DFT results

cubic zinc telluride (F4̄3m), non-dissociated screw dislocation, Burgers vector 1/2⟨110⟩, line along ⟨110⟩, core structure: shuffle set, in the middle of a six-membered ring, dipole array with cores 21 Å apart / r²SCAN (remark: not checked against measurements) / dislocation core energy per unit length (core radius rc = b) 0.288 eV/Å / total dislocation energy per unit length, core plus elastic 0.530 eV/Å / prelogarithmic energy factor 0.218 eV/Å / dislocation formation volume per unit length 1.0 Å³/Å
gas-phase EI fragmentation pathway SiH₃(NH₂) + e⁻ → SiH₂(NH₂) + H⁺ + 2e⁻ / B2GP-PLYP-D3(BJ)//ωB97X-D3(BJ) (remark: not checked against measurements) / thermodynamic threshold energy at 0 K 17.34 eV